DFT results

At the DFT (PBEsol) level, TiPt2Ga (P63/mmc) shows a volume of 15.8 Å³ per atom. According to r2SCAN meta-GGA, monoclinic Sr-Mg-Zn compound Sr<sub>4</sub>Mg<sub>3</sub>Zn<sub>2</sub> (C2/m) has a volume of 33.3 Å³ per atom.